Calculated properties

Q: What does r2SCAN+rVV10 give for the reaction B(C2H5)2* → BC2H5* + H* + C2H4(g) (β-hydride elimination; the group's β H atom goes to a surface Si atom that is two bonds from its site) at the two atoms of one dimer (Si-B(C2H5)2 and Si-H) on otherwise clean Si(001)-2×1 (2.36 nm² cell) (remark: the saddle covers only part of the step)?
A: The H-Si distance at the transition state (a bond that the reaction forms) is 1.67 Å, the C-H distance at the transition state (a bond that the reaction breaks) is 1.74 Å, the B-C distance at the transition state (a bond that the reaction breaks, shorter of two) is 1.57 Å, the B-C distance at the transition state (a bond that the reaction breaks, longer of two) is 1.76 Å and the lower bound on the transition state's imaginary frequency is 808 cm-1.